Calculated properties

1. Ca5Si2IF (space group I4/mcm, #140), face: (0 0 1): r2SCAN mean surface energy of the equilibrium shape 0.58 J/m², share of the equilibrium shape on its main form of face 39 %, flatness of the equilibrium shape 1.69, elongation of the equilibrium shape 1, sphericity of the equilibrium shape 0.89, formation energy of a 5 nm particle -1.181 eV per atom
2. SrHg3Ru4O12 (space group C2/m, #12): r2SCAN volume 14.5 Å³ per atom